hybrid DFT (HSE06) predicts that an In-for-vanadium substitution (In_{V}) (site 3 of 3) in monoclinic pentavanadium octasulfide (V₅S₈) in C2/m, no. 12 (1 in 10) (remark: doubtful: the cells may be in different spin or electronic states, so their differences needn't come from the stated change) has a mean density of states in a window of roughly ±0.4 eV centred on EF of 0.040 states/eV per atom. AM05 predicts that Cd substituting for Mg in MgIn7 in Fm-3m (1 in 4) (remark: doubtful) has a mean density of states in a window of roughly ±0.4 eV centred on EF of 0.517 states/eV per atom. DFT-PBEsol predicts that a Pt-for-Rh substitution (Pt_{Rh}) (site 2 of 3) in tetragonal Mg₄FeRh₅ in P4/mmm, no. 123 (20% Pt) has a mean density of states in a window of roughly ±0.4 eV centred on EF of 0.692 states/eV per atom, a spin polarisation near the Fermi level of -18.67 %, a net spin magnetisation per cell of 4.151 μ_B and a largest atomic spin magnetic moment of 3.246 μ_B. r2SCAN+SOC gives a Sb-for-Ge substitution (Sb_{Ge}) (site 4 of 7) in orthorhombic SnGe₅ in Pmm2, no. 25 (1 in 20) a mean density of states in a window of roughly ±0.4 eV centred on EF of 0.193 states/eV per atom.